When ordered Cs₀.₂₅K₀.₂₅Rb₀.₅BrF in Amm2 is calculated with r²SCAN, the mean distance from K to its 5 nearest neighbours is 2.835 Å.
When ordered K₀.₅Rb₀.₅ClF in Cmcm is calculated with HSE, the mean distance from K to its 5 nearest neighbours is 2.743 Å.
When KRb3Cl4F4 in Amm2 is calculated with HSE, the mean distance from K to its 5 nearest neighbours is 2.768 Å.